crystal	case	method	remark	summed spin population Σρ(Si) [electrons]	summed spin population Σρ(Sn) [electrons]
silicon	Sn(Si)–Va(Si) center, charge -1, spin 1/2, about C2h symmetry	r²SCAN on HSE06 geometries	sensitive to the k-mesh	1.01	-0.01